Calculated properties

Crystal	Space group	System	Functional	Result
tetragonal Al2ZnTe4	I-4, no. 82	-	r2SCAN	energy of formation -0.58 eV per atom
Ca2BeF6	C2/c	-	r2SCAN+rVV10	energy of formation -4.04 eV per atom
Rh/Co2/Re1/Ag1 stack under +0.5% strain	-	-	PBEsol	strain energy of magnet and cap 1.49 J/m²
BN: monolayer hexagonal BN with 1 C and 1 O added, and 3 B removed, structure 478b2c	-	-	r2SCAN	energy from the start -10.19 eV
SmOs2B2	Fddd	-	r2SCAN	energy of formation -0.53 eV per atom
hexagonal GaPtCa2C6	P-6m2, no. 187	-	r2SCAN	computed band gap 0.00 eV
cubic BiPdBa2 (211) surface	Fm-3m, no. 225	-	r2SCAN+rVV10	surface energy 0.47 J/m²
tetragonal TiYSi	P4/nmm, no. 129	-	PBE	density 4.43 g/cm³; energy above competing phases -8 meV/atom; cohesive energy 5.36 eV/atom; states at Fermi level 0.84 per eV per atom
hexagonal CuPtBa	P63/mmc, no. 194	-	r2SCAN	energy of formation -0.52 eV per atom
cubic PtRuLa2	Pm-3m, no. 221	-	r2SCAN	volume 23.4 Å³ per atom
tetragonal Al2MgS4	I-4, no. 82	gap: HSE06, wavelength: 589, thickness: 500	an independent-particle absorption spectrum (r2SCAN, shifted to HSE06's gap)	computed height of the onset of absorption above the band gap 0.52 eV; spread of the onset of absorption between polarisations 0.08 eV; absorption coefficient at 589 nm 0.00 per μm; limiting solar efficiency of a film 500 nm thick 0.0 %; refractive index at 589 nm 2.13; birefringence at 589 nm 0.009
cubic PtGeP	P213, no. 198	-	PBE	energy of formation -0.43 eV per atom
monoclinic TaNa3O4	C2/c, no. 15	-	HSE06	computed least direct gap 6.43 eV
cubic BiBaO3	Fm-3m, no. 225	-	HSE06	computed least direct gap 1.72 eV
rhombohedral Th3O2N2Se	R-3m, no. 166	-	r2SCAN+rVV10	net moment 0.00 μB per atom
orthorhombic SnAu2Cs	Cmcm, no. 63	-	r2SCAN	volume 35.8 Å³ per atom
monoclinic Zn2OsH6	P21/c, no. 14	hydrogen self-interstitial	r2SCAN, against HSE06's band edges	defect's donor level, below the conduction-band bottom 0.88 eV; interstitial hydrogen's acceptor level above the valence-band top 2.10 eV; defect's deepest level, from the nearer band edge 0.88 eV
gunningite (ZnSO4·H2O)	-	-	r2SCAN+rVV10	net moment 0.00 μB per atom
Tl3SbO4	P2/c	-	r2SCAN+rVV10	net moment 0.00 μB per atom
Sr3Ti2Nb2O12	R3	-	HSE06	computed band gap 3.58 eV
hexagonal PdLaP (10-12) surface	P63/mmc, no. 194	-	r2SCAN	work function 2.99 eV
+2% strained Pt(111) at 100 Pa and 50 °C	-	-	RPBE	lowest exchange energy with the second layer 0.00 eV; barrier of O + H 1.08 eV
tetragonal Rh2Th3B2C3	I4/mmm, no. 139	-	r2SCAN	volume 15.3 Å³ per atom
orthorhombic AlCuSeS (010) surface	Pmc21, no. 26	-	HSE06, with the vacuum from r2SCAN+rVV10	ionisation energy by HSE06 5.52 eV; electron affinity by HSE06 at the most stable face 3.22 eV